Simulation summary

RPBE ΔSCF on r2SCAN+rVV10 geometries predicts that a surface Mo atom (bonded to 10 Mo, and to Cl and Ti of the adsorbate; 0.1 Å above the adsorbate-free surface's top heavy atom; one of 3 alike) beside the adsorbed product of the step TiCl3* → TiCl2* + Cl* (earlier: TiCl4 dissociates at its bond to Cl) on pristine Mo(110) (surface coverage 0.89 nm⁻²) (remark: its lab check passed, but had no case like this; the product may have lower forms) has a core-level Mo 3d5/2 binding energy (from the Fermi level, calibrated to one measured line) of 227.74 eV and a core-level Mo 3d5/2 binding-energy shift (relative to the substrate's own line) of -0.16 eV.

r2SCAN ΔSCF on r2SCAN+rVV10 geometries gives a Mo atom (in C8H25MoN4; bonded to 4 N, and to O of the surface) of reacted Mo(NMe2)4 (turned into C8H25MoN4 (with H from the slab, on O)) on amorphous Al2O3 bearing 7.2 OH groups per square nanometer (surface coverage 0.90 nm⁻²) (remark: its lab check passed, but had no case like this; one small patch, and a learned potential made the glass; the surface is metastable, as it has a lower form; its calibration, in a metal, may not carry over; other products may be lower; less sure for a transition metal in a compound) a core-level Mo 3d5/2 binding energy (from the vacuum level of the adsorbate-free surface, calibrated to one measured line) of 234.59 eV.